First-principles data

rutile GeO$_{2}$, substitutional N on the O site complexed with substitutional N on the O site, charge +1, spin 1/2, about C1 symmetry, nucleus: Ge with 4 O at 1.78 to 1.91 Å and 2 N at 1.92 Å, 1.92 Å from the atom with the most spin by HSE06 (remark: this charge is never the stable one; the isotropic part lacks core polarization) → principal ⁷³Ge hyperfine value (smallest in size) 14.3 MHz, principal ⁷³Ge hyperfine value (middle in size) 16.2 MHz, principal ⁷³Ge hyperfine value (largest in size) 16.4 MHz
H-covered Si(001)-2×1, strained by −1.5% in its plane, neutral In atom on Si's site, 2.29 nm² cell by r2SCAN+rVV10 (remark: its k-points omit Γ, so the gap may be too wide) → highest occupied level of the slab (with In in the top atomic layer, relative to vacuum) -5.06 eV, lowest unoccupied level of the slab (with In in the top atomic layer, relative to vacuum) -4.78 eV, highest occupied level of the slab (with In in the second atomic layer, relative to vacuum) -4.97 eV, lowest unoccupied level of the slab (with In in the second atomic layer, relative to vacuum) -4.84 eV
m-ZrO$_{2}$ (001) slab in vacuum (P21/c, 6 cation layers), 2×1 cell, bare, doped with 1 Ba for Zr and 1 O vacancy per 54 Å² cell, dopants in the outermost cation layer by LDA on r2SCAN+rVV10 geometries (remark: the same calculation in r2SCAN+rVV10 missed its lab check; the doped film is only metastable with the dopants in the middle) → segregation energy from the film's middle (negative if favorable) -2.784 eV per Ba
SiO$_{2}$ layer on the (001) surface of silicon, O atom (bonded to 1 H at 1.00 Å and 1 Si at 1.59 Å with an angle of 117°; 3.3 Å from the defect's centre; 4.0 Å into the amorphous SiO2 from the interface) at a Si dangling bond (backed by three O) with added S (charge -1; 2.9 Å into the amorphous SiO2 from the interface) in a stack by HSE06 ΔSCF (remark: atoms' shifts narrowly missed their lab check; one small model of the interface) → core-level O 1s binding-energy shift (relative to the mean line inside the amorphous SiO2 without the defect) -1.80 eV
aminated monoclinic HfO$_{2}$(001) with surface densities of 3.8 bridging NH$_{2}$/nm² and 3.8 bridging OH/nm², band of the antisymmetric deformation of CH3 bonded to Si (6 modes per cell) at the reacting site after the step N-H* + SiMe3(NMe2) → N-SiMe3* + HNMe2, 1.1 nm² cell by rev-vdW-DF2 (remark: such values missed their lab check in r2SCAN+rVV10; the product may have lower forms) → harmonic wavenumber (intensity-weighted mean) 1418 cm-1
hydroxylated alpha-phase Al$_{2}$O$_{3}$(0001) carrying 5.1 on-top OH and 5.1 bridging OH per nm², etch step *Al + *OH + HCl(g) + H2O(g) → *Al-Cl + H2O(g) + H2O(g) (HCl turning OH into H2O, with H2O as the proton's relay), 1.37 nm² cell by r2SCAN+rVV10 → change in the cell's outward dipole (after the step, with any gaseous product gone, from the surface before the step) -0.18 e Å
alpha-quartz SiO$_{2}$ (P3$_{2}$21), substitutional Hf on the Si site complexed with substitutional F on the O site, charge 0, spin 1/2, about C1 symmetry, nucleus: F with 1 Hf at 1.99 Å and 1 Si at 2.18 Å, part of the defect, 2.18 Å from the atom with the most spin by r2SCAN on HSE06 geometries (remark: this charge is never the stable one; in a test radical the isotropic part was over 25% off the all-electron value) → isotropic ¹⁹F hyperfine coupling a 567 MHz, axial ¹⁹F hyperfine coupling b (A∥ = a + 2b) 205 MHz
adsorbed Si$_{2}$H$_{6}$ on tetragonal WSi$_{2}$(112) (Si termination, Si precoverage 14.5 nm⁻²), 1.24 nm² cell by rev-vdW-DF2 (remark: the surface itself rearranges; the layer rearranges into a lower form than its reference; an adsorbed state may be short-lived; the search may have missed a lower arrangement of the layer) → net Bader charge on the adsorbate -0.04 e, work function change on adsorption -0.02 eV, highest harmonic wavenumber of the adsorbate 2154 cm-1